First-principles data

Q: What does DFT-HSE06 give for interstitial In atom in the vicinity of the a-HfO$_2$/a-In$_3$GaZn$_2$O$_8$ interface (0.5 Å into the amorphous HfO2 from interface 1, bonded to 5 O at charge +3, bonded to 5 O + 1 Zn at charge +1, Fermi level at the VBM of amorphous In3GaZn2O8, against tetragonal In) (remark: one site in one model; includes a wider rearrangement of the stack; not converged with the cell's size; a hybrid's energy for a metal is a doubtful reference; not checked against measurements)?
A: The E$_{form}$(q = +1) is -0.03 eV.

Q: What does RPBE//rev-vdW-DF2 give for SiH2Cl adsorbed on Si-terminated tetragonal WSi2(112) precovered with 8.0 Cl per nm² (1.24 nm² cell) (remark: the same calculation in rev-vdW-DF2 missed its lab check on clean surfaces; the surface itself rearranges; the layer rearranges into a higher form than its reference, and a lower one may exist; the layer has a lower arrangement that the search missed; may include a further rebuilding of the surface)?
A: The formation energy relative to SiH$_4$(g), HCl(g) and H$_2$(g) is 0.09 eV and the ΔE$_{ads}$ relative to the clean surface (positive = weaker adsorption) is 1.29 eV.

Q: What does rev-vdW-DF2 give for Cu(CH3C(CH2)CH3) adsorbed on Al/Cu-terminated θ-CuAl2(101) (remark: this method missed its lab check)?
A: The formation energy relative to Cu(s), CH$_4$(g) and H$_2$(g) is 2.65 eV.

Task: estimate the HISS result for Ga on Si's site near the interface of SiO2 on the polar faces of Al0.25Ga0.75N (2.0 Å into the amorphous SiO2 from interface 2, the N face, (000-1), of Al0.25Ga0.75N against SiO2, at a site bonded to 1 N + 3 O, Fermi level at the VBM of Al0.25Ga0.75N, against α-Ga and Si) (remark: one site in one model; a hybrid's energy for a metal is a doubtful reference; not checked against measurements).
Answer: E$_{form}$(q = 0) 4.18 eV and E$_{form}$(q = -1) 5.91 eV

Task: estimate the DFT-r2SCAN result for carbon substituted for silicon near the interface of SiO$_2$ with the (11$\bar{2}$0) face of 4H-SiC (2.0 Å into the amorphous SiO2 from interface 2, at a site bonded to 1 C + 3 O, Fermi level at the VBM of 4H-SiC, against graphite and Si) (remark: one site in one model; not checked against measurements).
Answer: E$_{form}$(q = +1) 5.88 eV and E$_{form}$(q = 0) 6.67 eV

Q: What does DFT-r2SCAN give for O_i close to the Si(111)–SiO$_2$ boundary (0.6 Å into the Si from interface 1, bonded to 2 Si when charged 0 and to 2 Si when charged -2, Fermi level set to the Si valence-band maximum, relative to O$_2$ molecules) (remark: one site in one model; its rebonding leaves an atom further out short of a bond; not checked against measurements)?
A: The E$_{form}$(q = -1) is -0.72 eV.

Q: What does DFT-r2SCAN give for interstitial Cl in amorphous Ga2O3 (at a site where it rests at charge -1 as a chloride ion, with Cl bonded to Ga at 2.33 Å, Fermi level at the conduction band minimum, against ½Cl2) (remark: a learned potential made the glass; not checked against measurements; one site in one model; includes a lasting rearrangement of the glass)?
A: The E$_{form}$, charge state -1 is -1.82 eV.

Task: estimate the HISS result for interstitial O atom in the vicinity of the a-ZrO$_2$/a-Al$_2$O$_3$ interface (1.5 Å into the amorphous Al2O3 from interface 1, bonded to 1 Al + 3 Zr at charge +2, bonded to 3 Al + 1 Zr at charge -2, Fermi level at the VBM of amorphous ZrO2, against O2 molecules) (remark: one site in one model; the defect moves or rebonds away from this site; its depth differs with its charge; not checked against measurements).
Answer: E$_{form}$(q = +2) -2.64 eV and E$_{form}$(q = +1) -0.65 eV

Q: What does DFT-r2SCAN give for O_i close to the Si(001)–Si$_2$N$_2$O boundary (0.3 Å into the Si from interface 2, bonded to 2 Si when charged 0 and to 2 Si when charged -2, Fermi level set to the Si valence-band maximum, relative to O$_2$ molecules) (remark: one site in one model; not checked against measurements)?
A: The E$_{form}$(q = 0) is -3.55 eV.

Task: estimate the DFT-r2SCAN result for an O vacancy near the o-HfO$_2$(100)/a-SiO$_2$ interface (4.4 Å into the amorphous SiO2 from interface 1, at a site bonded to 2 Si, Fermi level at the VBM of orthorhombic HfO2, against O2 molecules) (remark: one site in one model; not checked against measurements).
Answer: E$_{form}$(q = +1) 2.65 eV and E$_{form}$(q = 0) 6.10 eV

Task: estimate the DFT-r2SCAN result for O_i in amorphous InGaZnO$_4$ generated with a cooling rate of 270 K/ps (at a site where it rests at charge 0 as a peroxide ion, with O bonded to Zn at 2.01 Å, Zn at 2.05 Å, In at 2.34 Å, and O bonded to Zn at 2.06 Å, Ga at 2.14 Å, Fermi level at the conduction band minimum, against ½O2) (remark: a learned potential made the glass; not checked against measurements, and a related check on crystals missed; one site in one model).
Answer: E$_{form}$, charge state -2 -0.93 eV

Task: estimate the DFT-r2SCAN result for interstitial indium near the interface between amorphous SiO$_2$ and amorphous InGaZnO$_4$ in model 2 (2.3 Å into the amorphous InGaZnO4 from interface 1, bonded to 4 O at charge +3, Fermi level at the VBM of amorphous InGaZnO4, against tetragonal In) (remark: one site in one model; includes a wider rearrangement of the stack; the defect moves or rebonds away from this site; not converged with the cell's size; an unsure charge correction; not checked against measurements).
Answer: E$_{form}$(q = +3) -4.86 eV